SevenNet-0 (machine-learned potential) run on HfAu4Ag (space group C2/m) finished: energy of formation = -0.33 eV per atom